amorphous oxide of In and Ga in the atomic ratio 2:1, O atom (bonded to 2 In and 1 Ga; to 2 In and 2 Ga without the defect; 2.80 Å from the defect) at an O vacancy (charge +2; the missing O was bonded to 3 Ga; nearest metals Ga at 2.2 Å, Ga at 2.5 Å, Ga at 2.6 Å, Ga at 2.8 Å and Ga at 3.1 Å) by HSE06 on r²SCAN geometries (remark: such values missed their lab check; a learned potential made the glass; the structure isn't a minimum in HSE06) => quadrupole coupling C_Q of ¹⁷O 4.09 MHz
amorphous oxide of In and Zn in the atomic ratio 1:5, O atom (bonded to 1 In and 3 Zn; 3.16 Å from the defect) at an O vacancy (charge +2; the missing O was bonded to 4 Zn; nearest metals Zn at 2.2 Å, Zn at 2.2 Å, Zn at 2.3 Å, Zn at 2.6 Å and In at 2.9 Å) by r2SCAN (remark: such values missed their lab check; a learned potential made the glass) => quadrupole coupling C_Q of ¹⁷O 2.67 MHz, field-gradient asymmetry η 0.15
amorphous Ga-Zn oxide (Ga:Zn = 1:5), O atom (bonded to 2 Ga and 2 Zn; to 2 Ga and 1 Zn without the defect; 2.33 Å from the defect) at an O vacancy holding one H (charge +1; as H on metal; the missing O was bonded to 1 Ga and 3 Zn; nearest metals Ga at 1.8 Å, Zn at 2.0 Å, Zn at 2.5 Å, Zn at 2.7 Å and Ga at 3.2 Å) by HSE06 on r²SCAN geometries (remark: such values missed their lab check; a learned potential made the glass) => quadrupole coupling C_Q of ¹⁷O -3.94 MHz
amorphous oxide of Ga and Zn in the atomic ratio 1:1, O atom (bonded to 1 Ga and 2 Zn; to 1 Ga and 3 Zn without the defect; 1.78 Å from the defect) at interstitial H (charge -1; as a hydroxyl; nearest metals Zn at 2.4 Å, Ga at 2.5 Å, Ga at 2.6 Å, Zn at 2.6 Å and Ga at 2.9 Å) by r2SCAN (remark: such values missed their lab check; a learned potential made the glass; metals trap two of the electrons) => quadrupole coupling C_Q of ¹⁷O -2.71 MHz, field-gradient asymmetry η 0.54
Ga2O3 (amorphous), O atom (bonded to 3 Ga; 2.06 Å from the defect) at an O vacancy (charge +2; the missing O was bonded to 3 Ga; nearest metals Ga at 1.6 Å, Ga at 2.5 Å, Ga at 2.7 Å, Ga at 3.2 Å and Ga at 3.3 Å) by r2SCAN (remark: such values missed their lab check; a learned potential made the glass) => quadrupole coupling C_Q of ¹⁷O 5.89 MHz, field-gradient asymmetry η 0.18
amorphous oxide of In and Zn in the atomic ratio 1:3, O atom (bonded to 2 In and 1 Zn; 3.86 Å from the defect) at an O vacancy (charge +2; the missing O was bonded to 1 In and 3 Zn; nearest metals Zn at 2.3 Å, Zn at 2.3 Å, Zn at 2.5 Å, In at 2.5 Å and Zn at 3.1 Å) by r2SCAN (remark: such values missed their lab check; a learned potential made the glass; includes a lasting rearrangement of the glass) => quadrupole coupling C_Q of ¹⁷O 5.52 MHz, field-gradient asymmetry η 0.58
amorphous In-Ga-Zn oxide (In:Ga:Zn = 4:1:1), O atom (bonded to 2 In and 1 Zn; to 3 In and 1 Zn without the defect; 1.96 Å from the defect) at interstitial H (charge +1; as a hydroxyl; nearest metals Zn at 2.3 Å, Ga at 2.5 Å, In at 2.6 Å, In at 3.4 Å and In at 3.4 Å) by r2SCAN (remark: such values missed their lab check; a learned potential made the glass; includes a lasting rearrangement of the glass) => quadrupole coupling C_Q of ¹⁷O 3.08 MHz, field-gradient asymmetry η 0.23
a-InGaZnO (In:Ga:Zn = 2:1:3), O atom (bonded to 2 In and 2 Zn; 3.26 Å from the defect) at an O vacancy (charge 0; the missing O was bonded to 3 In and 1 Zn; nearest metals Zn at 1.9 Å, In at 1.9 Å, In at 2.1 Å, In at 2.3 Å and Ga at 3.3 Å) by HSE06 on r²SCAN geometries (remark: such values missed their lab check; a learned potential made the glass) => quadrupole coupling C_Q of ¹⁷O -3.89 MHz
low-density amorphous InGaZnO4 (4.75 g/cm³), O atom (bonded to 1 In, 1 Ga and 1 Zn; 3.15 Å from the defect) at an O vacancy holding one H (charge +1; as H on metal; the missing O was bonded to 2 In and 1 Ga; nearest metals Ga at 1.7 Å, In at 2.2 Å, In at 2.3 Å, Ga at 3.0 Å and Zn at 3.1 Å) by LAK on r²SCAN geometries (remark: such values missed their lab check; a learned potential made the glass) => quadrupole coupling C_Q of ¹⁷O 5.22 MHz
amorphous oxide of In and Ga in the atomic ratio 1:5, O atom (bonded to 1 In and 3 Ga; to 1 In and 2 Ga without the defect; 3.82 Å from the defect) at an O vacancy (charge 0; the missing O was bonded to 3 Ga; nearest metals Ga at 1.9 Å, Ga at 2.2 Å, Ga at 2.4 Å, Ga at 2.6 Å and Ga at 3.9 Å) by HSE06 on r²SCAN geometries (remark: such values missed their lab check; a learned potential made the glass) => quadrupole coupling C_Q of ¹⁷O -2.45 MHz
In2O3 (amorphous), O atom (bonded to 3 In; to 4 In without the defect; 3.34 Å from the defect) at an O vacancy with one H 2.6 Å away (charge -1; as H on metal; the missing O was bonded to 4 In; the metals nearest to the vacant site are In at 1.8 Å, In at 2.1 Å, In at 2.3 Å, In at 3.0 Å and In at 3.9 Å) by HSE06 on r²SCAN geometries (remark: such values missed their lab check; a learned potential made the glass; it may ionize in a larger cell; metals trap two of the electrons, and in HSE06 such forms are almost never as stable as charge +1) => quadrupole coupling C_Q of ¹⁷O -2.14 MHz
a-InGaZnO (In:Ga:Zn = 1:3:6), O atom (bonded to 4 Zn; 3.22 Å from the defect) at interstitial H (charge -1; as a hydroxyl; nearest metals Zn at 2.4 Å, Ga at 2.4 Å, Zn at 2.5 Å, Zn at 2.6 Å and Ga at 2.6 Å) by LAK on r²SCAN geometries (remark: such values missed their lab check; a learned potential made the glass; metals trap two of the electrons, and in HSE06 such forms are almost never as stable as charge +1; includes a lasting rearrangement of the glass; the sign means little, as η is near 1) => quadrupole coupling C_Q of ¹⁷O -2.39 MHz
a-InGaZnO (In:Ga:Zn = 2:3:1), O atom (bonded to 2 In, 1 Ga and 1 Zn; 3.45 Å from the defect) at interstitial H (charge -1; as H on metal; nearest metals In at 1.8 Å, In at 2.1 Å, Ga at 2.7 Å, Ga at 2.8 Å and In at 3.2 Å) by r2SCAN (remark: such values missed their lab check; a learned potential made the glass; the structure isn't a minimum in HSE06; usually not the lowest form at this charge; includes a lasting rearrangement of the glass) => quadrupole coupling C_Q of ¹⁷O 3.36 MHz, field-gradient asymmetry η 0.55
amorphous oxide of In and Ga in the atomic ratio 1:2, O atom (bonded to 3 In; 3.33 Å from the defect) at an O vacancy holding two H (charge 0; as two H on metals; the missing O was bonded to 1 In and 2 Ga; nearest metals Ga at 2.0 Å, Ga at 2.2 Å, In at 2.3 Å, Ga at 2.8 Å and Ga at 3.5 Å) by LAK on r²SCAN geometries (remark: such values missed their lab check; a learned potential made the glass) => quadrupole coupling C_Q of ¹⁷O 4.59 MHz
amorphous oxide of Ga and Zn in the atomic ratio 2:1, O atom (bonded to 2 Ga and 1 Zn; 3.47 Å from the defect) at an O vacancy (charge +2; the missing O was bonded to 2 Ga and 1 Zn; nearest metals Zn at 1.8 Å, Ga at 2.1 Å, Ga at 2.6 Å, Zn at 3.0 Å and Ga at 3.3 Å) by HSE06 on r²SCAN geometries (remark: such values missed their lab check; a learned potential made the glass) => quadrupole coupling C_Q of ¹⁷O 4.43 MHz
amorphous oxide of In and Ga in the atomic ratio 1:1, O atom (bonded to 3 In and 1 Ga; to 2 In and 1 Ga without the defect; 2.97 Å from the defect) at interstitial H (charge -1; as a hydroxyl; nearest metals Ga at 2.6 Å, In at 2.7 Å, In at 2.9 Å, In at 2.9 Å and Ga at 2.9 Å) by r2SCAN (remark: such values missed their lab check; a learned potential made the glass; metals trap two of the electrons, and in HSE06 such forms are almost never as stable as charge +1) => quadrupole coupling C_Q of ¹⁷O 2.30 MHz, field-gradient asymmetry η 0.78